First-principles data

Within r2SCAN, Nb2Os3Sn2 [R3m] (-3% strain along [0001], no Poisson relaxation) is found to have an E_onset (α = 10 μm⁻¹) of 1.401 eV, a reflectivity at 589 nm of 54.77 %, a real part of the complex refractive index at 589 nm of 5.778, an optical constant k at λ = 589 nm of 2.270, a real part of the complex refractive index at 193 nm of 1.637 and an optical constant k at λ = 193 nm of 2.619.